First-principles data

## amorphous InGaZnO$_4$ quenched at 270 K/ps, In atom (bonded to 6 O; 2.66 Å from the defect) at interstitial H (charge -1; as a hydroxyl; nearest metals Ga at 2.4 Å, In at 2.5 Å, Zn at 2.6 Å, In at 2.7 Å and Zn at 2.7 Å)
LAK on r²SCAN geometries results
remark: such values missed their lab check, which had only other elements; a learned potential made the glass; it may ionize in a larger cell; metals trap two of the electrons, and in HSE06 such forms are almost never as stable as charge +1; includes a lasting rearrangement of the glass; the sign means little, as η is near 1
¹¹⁵In quadrupolar coupling constant C_Q: -169 MHz